Within r2SCAN+rVV10, a free-standing (001) film of 4 cation layers cut from polar orthorhombic (Pca21) Hf0.5Zr0.5O2 (polar axis c, Hf and Zr in alternate planes, with 2 H2O taken up on each face per 26 Å² cell) (remark: not checked against measurements; it may have no barrier to the lower form; only metastable) is found to have a mean Bader charge of the cations in cation layer 1 from the face the polarization points toward of 2.67 e, a mean Bader charge of the cations in cation layer 2 from the face the polarization points toward of 2.67 e, a mean Bader charge of the cations in cation layer 3 from the face the polarization points toward of 2.68 e and a mean Bader charge of the cations in cation layer 4 from the face the polarization points toward of 2.70 e.